HSE06 gives BaSi in Cmcm, No. 63 (r2SCAN-relaxed structure, c < a < b) a v_F (Fermi-surface average) of 5.00 ×10⁵ m/s. r²SCAN with HSE06 band edges gives a Ge_{P} center in zinc-blende AlP (growth conditions chosen to minimise the dopant's formation energy, chemical potentials of 0 eV (Ge) and -1.49 eV (P) referenced to the elements) (remark: not converged with the cell's size; not checked against measurements) an energy of formation for net charge +2 with the electron chemical potential at the VBM of 0.89 eV. RPBE//rev-vdW-DF2 gives CH3N(ads) → CH2N(ads) + H(ads) on TiN(100) with mixed N/Ti termination an intrinsic activation energy of the surface step, from the adsorbed reactant of 1.30 eV. HSE06 gives a Cu_{W} center in 2H-WSe2 in P63/mmc, No. 194 (remark: less sure for a partly filled d or f shell; this method missed its lab check) a (0/-) thermodynamic transition level above the valence band edge of 0.56 eV, a (0/-) thermodynamic transition level below the conduction band edge of 0.96 eV, a (-/2-) thermodynamic transition level above the valence band edge of 1.19 eV and a (-/2-) thermodynamic transition level below the conduction band edge of 0.32 eV.